DFT results

Within DFT-PBEsol, SrIr3Ga2 (P6/mmm) is found to have a mean atomic volume of 17.5 Å3/atom.